Calculated properties

When a Rh (100)/CaZrO3 (100) junction is calculated with r2SCAN+rVV10, the closest atomic contact across the interface is 2.00 angstrom and the interface dipole is 1.09 eV. When BaMo on top of amorphous ZrO2 is calculated with DFT (r2SCAN) (remark: a learned potential made the glass; this method failed a lab check: effective work function on HfO₂), the effective work function (EWF) is 3.56 eV.